| compound | system | theory | remark | adsorption energy before reaction (negative if bound) [eV] | reaction energy (from the separated reactants to the separated products) [eV] | reaction energy (from the separated reactants to the adsorbed products, before desorption) [eV] | desorption energy of the gaseous product [eV] |
|---|---|---|---|---|---|---|---|
| Si(100) (2×1) surface with two H per dimer, one on each dimer atom | reaction Si-H* + SiMe3(NMe2) → Si-NMe2* + SiHMe3 (ligand's swap with surface hydrogen), 1.18 nm² surface cell | RPBE//r2SCAN+rVV10 | not checked against measurements | 0.32 | 0.19 | 0.42 | -0.23 |